Computed values

Q: What does GGA-PBEsol give for the (010) surface of Al5PAs4 (space group Cm) (8.0 Å film)?
A: The average nearest-neighbor distance is 2.401 Å, the separation of the film's two opposite outermost atomic planes is 6.532 Å and the minimum nearest-neighbour distance is 2.331 Å.

Task: estimate the GGA-PBE result for a (100) slab of In$_{2}$SeS (space group Pmn2$_{1}$, #31) (6.1 Å slab).
Answer: average nearest-neighbor distance 2.502 Å, separation of the film's two opposite outermost atomic planes 4.689 Å and minimum nearest-neighbour distance 2.384 Å

Task: estimate the r²SCAN result for a (001) slab of rock-salt vanadium carbide (16.5 Å slab).
Answer: average nearest-neighbor distance 2.028 Å, separation of the film's two opposite outermost atomic planes 14.61 Å and minimum nearest-neighbour distance 1.924 Å

Q: What does r2SCAN+D3(BJ) give for a 2D sheet of AgP$_{2}$BiSe$_{6}$ (space group R-3, #148) (3-layer-thick film)?
A: The average nearest-neighbor distance is 2.326 Å, the distance between the outermost atomic planes is 16.93 Å and the mean interlayer distance is 6.673 Å.

Q: What does GGA-PBEsol give for quartz-type germanium dioxide (remark: doubtful)?
A: The average nearest-neighbor distance is 1.769 Å and the mean nearest-neighbour (NN) distance of germanium for a coordination number of 4 is 1.772 Å.

Q: What does GGA-PBEsol give for the (110) surface of cubic SrF2 (space group Fm-3m) (4.1 Å film)?
A: The average nearest-neighbor distance is 2.353 Å, the separation of the film's two opposite outermost atomic planes is 2.068 Å and the minimum nearest-neighbour distance is 2.353 Å.

Q: What does GGA-PBEsol give for a (110) slab of intermetallic TiWRu$_{2}$ (space group P4/mmm, #123) (10.4 Å slab)?
A: The average nearest-neighbor distance is 2.582 Å, the separation of the film's two opposite outermost atomic planes is 8.766 Å and the minimum nearest-neighbour distance is 2.523 Å.

Q: What does GGA-PBEsol give for a (001) slab of strontium copper oxide SrCuO$_{2}$ (space group Cmcm, #63) (3.9 Å slab)?
A: The average nearest-neighbor distance is 1.976 Å, the separation of the film's two opposite outermost atomic planes is 2.344 Å and the minimum nearest-neighbour distance is 1.816 Å.

Task: estimate the PBE+D3(BJ) result for a 2D sheet of Hf$_{2}$Te$_{3}$S$_{3}$ (space group Pm, #6) (3-layer-thick film).
Answer: average nearest-neighbor distance 2.561 Å, distance between the outermost atomic planes 25.36 Å and mean interlayer distance 9.438 Å

Q: What does rev-vdW-DF2 give for a 2D sheet of cobalt bismuth selenide CoBi$_{2}$Se$_{4}$ (space group R-3m, #166) (2-layer-thick film)?
A: The average nearest-neighbor distance is 2.703 Å, the distance between the outermost atomic planes is 22.50 Å and the mean interlayer distance is 12.61 Å.

Task: estimate the GGA-PBEsol result for a (11-20) slab of Cd$_{5}$S$_{3}$SeTe (space group R3m, #160) (8.5 Å slab).
Answer: average nearest-neighbor distance 2.524 Å, separation of the film's two opposite outermost atomic planes 7.652 Å and minimum nearest-neighbour distance 2.455 Å

Q: What does r²SCAN give for a (010) slab of GeSnO$_{4}$ (space group Cmmm, #65) (13.3 Å slab)?
A: The average nearest-neighbor distance is 1.927 Å, the separation of the film's two opposite outermost atomic planes is 12.43 Å and the minimum nearest-neighbour distance is 1.841 Å.

Task: estimate the r²SCAN result for a (11-20) slab of delta-tungsten mononitride (space group P-6m2, #187) (7.1 Å slab).
Answer: average nearest-neighbor distance 2.135 Å, separation of the film's two opposite outermost atomic planes 5.586 Å and minimum nearest-neighbour distance 2.100 Å

Q: What does GGA-PBEsol give for the (11-20) surface of Y2ScAlO6 (space group P-6m2) (3.5 Å film)?
A: The average nearest-neighbor distance is 1.946 Å, the separation of the film's two opposite outermost atomic planes is 2.284 Å and the minimum nearest-neighbour distance is 1.777 Å.

Q: What does PBE+D3(BJ) give for a 2D sheet of Sb$_{2}$STe$_{2}$ (space group R3m, #160) (2-layer-thick film)?
A: The average nearest-neighbor distance is 2.899 Å, the distance between the outermost atomic planes is 16.83 Å and the mean interlayer distance is 9.695 Å.

Q: What does GGA-PBE give for a (001) slab of cubic zirconium nitride (9.2 Å slab)?
A: The average nearest-neighbor distance is 2.211 Å, the separation of the film's two opposite outermost atomic planes is 6.941 Å and the minimum nearest-neighbour distance is 2.127 Å.

Q: What does GGA-PBEsol give for a (110) slab of intermetallic FeRu (space group P4/mmm, #123) (5.4 Å slab) (remark: doubtful)?
A: The average nearest-neighbor distance is 2.469 Å, the separation of the film's two opposite outermost atomic planes is 3.630 Å and the minimum nearest-neighbour distance is 2.427 Å.

Task: estimate the GGA-PBEsol result for a (10-10) film of Li3LaBi2 (about 12 Å thick, with In for the outermost Li).
Answer: average nearest-neighbor distance 2.917 Å, distance between the outermost atomic planes 11.44 Å and d$_{NN}$ between a substituted site and the rest of the film 2.999 Å

Task: estimate the GGA-PBE result for a slab model of the (11-20) surface of calcium aluminum silicide CaAl$_{2}$Si$_{2}$ (around 8 angstroms thick, outermost calcium swapped out for magnesium).
Answer: average nearest-neighbor distance 2.569 Å, distance between the outermost atomic planes 6.600 Å and d$_{NN}$ between a substituted site and the rest of the film 2.701 Å

Task: estimate the GGA-PBEsol result for a (0001) slab of intermetallic CrSn$_{2}$ (space group P6$_{2}$22, #180) (5.0 Å slab).
Answer: average nearest-neighbor distance 2.809 Å, separation of the film's two opposite outermost atomic planes 2.769 Å and minimum nearest-neighbour distance 2.809 Å

Q: What does GGA-PBE give for a (110) slab of intermetallic LaAu$_{2}$Sn (space group Fm-3m, #225) (10.3 Å slab)?
A: The average nearest-neighbor distance is 3.000 Å, the separation of the film's two opposite outermost atomic planes is 8.377 Å and the minimum nearest-neighbour distance is 2.965 Å.

Task: estimate the GGA-PBE result for a (110) slab of ferrite (iron) (6.0 Å slab).
Answer: average nearest-neighbor distance 2.454 Å, separation of the film's two opposite outermost atomic planes 4.040 Å and minimum nearest-neighbour distance 2.454 Å

Q: What does GGA-PBE give for a (110) slab of intermetallic MnNi$_{2}$ (space group I4/mmm, #139) (7.5 Å slab)?
A: The average nearest-neighbor distance is 2.436 Å, the separation of the film's two opposite outermost atomic planes is 5.994 Å and the minimum nearest-neighbour distance is 2.407 Å.

Q: What does PBE+D3(BJ) give for a sheet of Cd2AsBr (space group R3m) (1-layer-thick film)?
A: The average nearest-neighbor distance is 2.649 Å, the distance between the outermost atomic planes is 3.863 Å and the unit-cell parameter a is 4.461 Å.